DFT results

Compound; Space group; Functional; Result
YAg2ScO4; P-3m1; r²SCAN; "electron eff. mass (ab plane) 1.1 m0; conduction-band effective mass along c 0.34 m0"
Mn3VSb2(PO4)6; R3; r²SCAN+U; "electron eff. mass (ab plane) 15 m0; conduction-band effective mass along c 13 m0"
Ag8SnTe6; Pmn21; r²SCAN+rVV10; "a-axis electron effective mass 0.21 m0; conduction-band effective mass along c 0.21 m0; b-axis electron effective mass 0.23 m0"
NaBa3NbS6; R-3c; r²SCAN+rVV10; "electron eff. mass (ab plane) 1.4 m0; conduction-band effective mass along c 0.78 m0"
TlRhO2; P21/m; r²SCAN+rVV10; "b-axis electron effective mass 0.18 m0; a-axis electron effective mass 0.43 m0; conduction-band effective mass along c 1.9 m0"
C8H6MoO3; P21/c; r²SCAN+rVV10; "b-axis electron effective mass 15 m0; CB effective mass me* at 4° from the a* direction 18 m0; electron m* at 4° relative to the c axis 22 m0"
BaPbSe2; Pmm2; r²SCAN+rVV10; "conduction-band effective mass along c 0.20 m0; a-axis electron effective mass 0.22 m0; b-axis electron effective mass 0.94 m0"
C12H16Br2MnN8; C2/c; r²SCAN+rVV10; "effective mass of electrons at an angle of 7° to [101] 2.4 m0; b-axis electron effective mass 6.8 m0; effective mass of electrons at an angle of 6° to [10−1] 19 m0"
Fr2HgTe2; C2/m; r²SCAN+rVV10; "effective mass of electrons at an angle of 19° to [101] 0.22 m0; b-axis electron effective mass 0.36 m0; electron m* at 21° relative to the c axis 0.47 m0"
Li2CdGeF8; Cmmm; r²SCAN; "b-axis electron effective mass 0.59 m0; conduction-band effective mass along c 0.60 m0; a-axis electron effective mass 0.76 m0"
BaCuSeF; P4/nmm; r²SCAN; "electron eff. mass (ab plane) 0.32 m0; conduction-band effective mass along c 1.4 m0"
RbNaMnCl6; P312; r²SCAN+U+rVV10; "electron eff. mass (ab plane) 11 m0; conduction-band effective mass along c 7.8 m0"
K4AuBrCl2; P2/m; r²SCAN+rVV10; "b-axis electron effective mass 0.30 m0; me* at 19° from a 1.1 m0; effective mass of electrons at an angle of 19° to the normal of the ab plane 2.5 m0"
Ba2Fe2O5; P4/mmm; r²SCAN+U; "electron eff. mass (ab plane) 0.95 m0; conduction-band effective mass along c 0.61 m0"
ZnCl2; Pna21; r²SCAN+rVV10; "conduction-band effective mass along c 0.42 m0; b-axis electron effective mass 0.45 m0; a-axis electron effective mass 0.48 m0"
Cs3Ag2NpBr9; P-3m1; r²SCAN+rVV10; "electron eff. mass (ab plane) 5.0 m0; conduction-band effective mass along c 40 m0"
In3ICl2; I4/mmm; r²SCAN+rVV10; "electron eff. mass (ab plane) 0.39 m0; conduction-band effective mass along c 0.30 m0"
Cs2Pd3S4; P63/mmc; r²SCAN+rVV10; "electron eff. mass (ab plane) 1.0 m0; conduction-band effective mass along c 1.6 m0"
LiBa2UTe5; Cmc21; r²SCAN+rVV10; "a-axis electron effective mass 2.3 m0; conduction-band effective mass along c 2.8 m0; b-axis electron effective mass 10 m0"
SnSbAsSe; R3m; r²SCAN+rVV10; "electron eff. mass (ab plane) 0.29 m0; conduction-band effective mass along c 0.54 m0"
Na2YSbSe4; P2/m; r²SCAN+rVV10; "b-axis electron effective mass 0.17 m0; a-axis electron effective mass 0.38 m0; effective electron mass along c* 0.71 m0"
RbK(N3)2; I422; r²SCAN; "electron eff. mass (ab plane) 0.95 m0; conduction-band effective mass along c 2.7 m0"
Tl3MgCd2F9; P-3m1; r²SCAN; "electron eff. mass (ab plane) 0.58 m0; conduction-band effective mass along c 0.55 m0"
LiCuPdCl6; P42nm; r²SCAN; "electron eff. mass (ab plane) 0.52 m0; conduction-band effective mass along c 33 m0"
Pb3GeSe4; R3m; r²SCAN+rVV10; "electron eff. mass (ab plane) 0.17 m0; conduction-band effective mass along c 0.18 m0"
SrAs2; P21/c; r²SCAN+rVV10; "electron m* at 6° relative to the c axis 0.24 m0; CB effective mass me* at 6° from the a* direction 0.74 m0; b-axis electron effective mass 1.4 m0"
NaScSiO4; Pnma; r²SCAN; "b-axis electron effective mass 1.5 m0; a-axis electron effective mass 1.9 m0; conduction-band effective mass along c 2.1 m0"
CsTlGeI4; I4mm; r²SCAN+rVV10; "electron eff. mass (ab plane) 0.12 m0; conduction-band effective mass along c 14 m0"
RbK2PdF5; P4/mbm; r²SCAN; conduction-band effective mass along c 12 m0
CaLa2FeO6; P-1; r²SCAN+U; "effective mass of electrons at an angle of 2° to [1−11] 1.6 m0; me* along [11−1] 2.1 m0; effective mass of electrons at an angle of 3° to [1−1−1] 10 m0"
Fe(NH3)2C2O4; C2/c; r²SCAN+U+rVV10; "conduction-band effective mass along c 2.4 m0; b-axis electron effective mass 7.1 m0"
Cs3InCl4; Cmcm; r²SCAN+rVV10; "b-axis electron effective mass 0.55 m0; conduction-band effective mass along c 1.1 m0; a-axis electron effective mass 1.1 m0"